Calculated properties

Task: estimate the rev-vdW-DF2 result for LaSbS [P4/nmm].
Answer: formation enthalpy -1.7 eV atom⁻¹

Q: What does r2SCAN+rVV10 give for rhombohedral CaSn2As2 [R-3m]?
A: The formation enthalpy is -0.6 eV atom⁻¹.

Q: What does r²SCAN give for monoclinic Nd2ZrVO6 [P21/c]?
A: The formation enthalpy is -3.4 eV atom⁻¹.

Task: estimate the r²SCAN result for tetragonal PtGa2 [P4/n].
Answer: formation enthalpy -0.6 eV atom⁻¹